Computed values

DFT (r2SCAN) predicts that the pair of off-center substitutional C atoms on Ni sites in Al1 Ni1 (space group Pm-3m, No. 221) (CsCl structure, supercell with 108 sites, pair separation 1.39 Å, site-to-site distance 2.86 Å, 2 common host neighbours, one C with 1 Ni and 4 Al neighbours, the second with 4 Al) has a longest of the 2 different C off-centering distances d_off of 1.86 Å and a closest C-Ni contact of 1.98 Å.